First-principles data

| Formula | Space group | System | Theory | Remark | Cell spin magnetic moment [μ_B] | Maximum site-projected spin moment [μ_B] |
|---|---|---|---|---|---|---|
| CuAsO4 | I-4 | neutral interstitial H atom, 24-atom cell | optB86b-vdW | - | 1 | 0.584 |
| MgCd2ZnTe4 | Pm | substitutional Al impurity at the Zn site, 1 in 4 | PBEsol | doubtful | 0.142 | 0.033 |
| Cd6STe5 | P3m1 | substitutional Ag impurity at the Cd site (site 4 of 6), 1 in 18 | r2SCAN | doubtful: the moment doesn't fit the electron count, so bands are partly filled on this k-mesh | 0.549 | 0.071 |
| K7NbAs4 | Pmn21 | neutral missing K atom (9-fold site), 24-atom cell | PBEsol | - | 1 | 0.153 |
| gadolinium niobate (GdNbO4) | C2/c | substitutional Bi impurity at the Nb site, 1 in 4 | mBEEF | - | 28 | 6.823 |
| zirconium silicate (ZrSiO4) | I41/amd | substitutional Cr impurity at the Zr site, 1 in 6 | PBEsol | - | 2.001 | 2.019 |
| Fr4ZnP2 | R-3m | Si substituting for P, 1 in 8 | DD-r2SCANH | - | 1 | 0.194 |
| Ti2Si5C7 | R3m | substitutional N impurity at the C site (site 6 of 7), 3.57% N | PBEsol | doubtful | 0.224 | 0.017 |